Calculated properties

Compound  Case  Method  Remark  Result
initially bare Al(111), after adsorbing 3.6 Cl per nm²  removal of one surface atom as AlCl3(g), 0.83 nm² cell  rev-vdW-DF2//r2SCAN+rVV10  not checked against measurements; a rebuilt layer, which a real surface needn't reach; an upper bound  removal energy (at the easiest site found, with any ligands taken from the surface) 1.20 eV
InGaZnO4 in a low-density amorphous state at 5.53 g/cm³  O atom (bonded to 2 Ga and 1 Zn; 1.85 Å from the defect) at interstitial H (charge +1; as a hydroxyl; nearest metals In at 2.5 Å, Zn at 2.6 Å, In at 2.6 Å, Zn at 2.7 Å and Ga at 2.9 Å)  HSE06 on r2SCAN geometries  such values missed their lab check; a learned potential made the glass; includes a lasting rearrangement of the glass  quadrupole coupling C_Q of ¹⁷O 4.90 MHz
CH3CH2C* → CH3CHC* + H* on the Si-terminated NiSi2(111) surface  -  harmonic transition-state theory on r2SCAN+rVV10//rev-vdW-DF2  the same calculation in rev-vdW-DF2 missed its lab check on barriers  log10 of the forward rate constant in s⁻¹ (200 °C) 6.2; log10 of the forward rate constant in s⁻¹ (300 °C) 7.4; log10 of the forward rate constant in s⁻¹ (400 °C) 8.3; log10 of the backward rate constant in s⁻¹ (300 °C, per site at unit coverages) 5.1
non-crystalline In-Zn oxide of metal composition In:Zn = 2:1  Zn atom (bonded to 4 O at 1.91 to 2.07 Å), defect-free, quenched sample 2  HSE06 on r2SCAN geometries  such values missed their lab check; a learned potential made the glass; the sign means little, as η is near 1  quadrupole coupling C_Q of ⁶⁷Zn -28.2 MHz
wz-GaN with a cation-site Sc concentration of 16.7%  (0001) film at +1% biaxial strain, one quasi-random Ga40Sc8N48 cell, uniform polarization reversal through the layered hexagonal structure  HSE06 on r2SCAN+rVV10 geometries  -  computed band gap (at the transition state) 3.09 eV
amorphous In-Ga-Zn-O (In:Ga:Zn = 5:1:6)  O atom (bonded to 2 In and 1 Zn; 3.11 Å from the defect) at an O vacancy holding one H (charge -1; as H on metal; the missing O was bonded to 1 In, 1 Ga and 2 Zn; nearest metals Zn at 2.0 Å, In at 2.1 Å, Zn at 2.3 Å, Ga at 2.4 Å and Zn at 2.9 Å)  r²SCAN  not checked against measurements; a learned potential made the glass; it may ionize in a larger cell; metals trap two of the electrons, and in HSE06 such forms are almost never as stable as charge +1; without the cell's charged background, about 0.2 eV higher per unit of positive charge; with the core hole its sign may differ  initial-state O 1s binding-energy shift (relative to its element's mean in the defect-free film) -0.49 eV; initial-state O 1s binding-energy shift (relative to the same atom without the defect) 0.19 eV
CaTiO3 in the perovskite structure with 6 Y and 6 Al substituting for Ca and Ti, respectively, per 8 f.u.  one quasi-random cell, stress-free, space group Pm, pseudocubic axes a ≤ b ≤ c  r2SCAN+rVV10  this method missed its lab check; the perovskite cell's tilts and polarity may come from its cation order  soft-mode frequency along a 209 cm-1; soft-mode frequency along b 227 cm-1; soft-mode frequency along c 242 cm-1; soft-mode share of the ionic permittivity along a 0.32; soft-mode share of the ionic permittivity along b 0.14; soft-mode share of the ionic permittivity along c 0.16
non-crystalline Ga-Zn oxide of metal composition Ga:Zn = 1:5  Zn atom (bonded to 4 O; to 3 O without the defect; 3.24 Å from the defect) at an O vacancy holding one H (charge +1; as H on metal; the missing O was bonded to 4 Zn; nearest metals Zn at 1.7 Å, Zn at 2.1 Å, Zn at 2.8 Å, Zn at 3.2 Å and Zn at 3.6 Å)  HSE06 on r2SCAN geometries  such values missed their lab check; a learned potential made the glass; includes a lasting rearrangement of the glass  quadrupole coupling C_Q of ⁶⁷Zn -34.7 MHz
HF-induced Ti–N bond rupture in the oxidized titanium nitride surface model Ti(OH)3-NH2 under aqueous conditions  3 further explicit waters, etchant at 1 mol/L, a path on which the metal first binds the new group  r2SCAN-D4/SMD//B3LYP-D4  this method missed its lab check; includes the metal's uptake of water; the metal may hold too few waters  Gibbs energy of the reactant complex relative to the separated reactants (25 °C) -22.8 kJ/mol; Gibbs energy of the first transition state relative to the separated reactants (Ti-F forms, 25 °C) -1.0 kJ/mol; Gibbs energy of the intermediate relative to the separated reactants (with the bond whole and a new group other than water on the metal, 25 °C) -48.6 kJ/mol; Gibbs energy of the second transition state relative to the separated reactants (Ti-N breaks, 25 °C) -20.7 kJ/mol; Gibbs energy of the product complex relative to the separated reactants (25 °C) -50.7 kJ/mol
non-crystalline In-Zn oxide of metal composition In:Zn = 5:1  O atom (bonded to 4 In at 2.15 to 2.33 Å), defect-free, quenched sample 1  r2SCAN with semicore states  such values missed their lab check; a learned potential made the glass  quadrupole coupling C_Q of ¹⁷O -2.53 MHz
SiI2N(CH3)2(ads) → N(CH3)2(ads) + SiI2(ads) on C49-TiSi2(021) (Si termination, a < c < b)  -  harmonic transition-state theory on RPBE//rev-vdW-DF2  the saddle has no imaginary mode on a rigid slab; further bonds break past the saddle  log10 of the forward rate constant in s⁻¹ (200 °C) 9.9; log10 of the forward rate constant in s⁻¹ (300 °C) 10.5; log10 of the forward rate constant in s⁻¹ (400 °C) 10.9
missing N atom near the interface of a Si2N2O film on Si(001)  3.2 Å into the amorphous Si2N2O from interface 2, at a site bonded to 3 Si  HISS  one site in one model; the same calculation in HSE06 missed its lab check  transition level above valence band of Si (+1/-1) 1.33 eV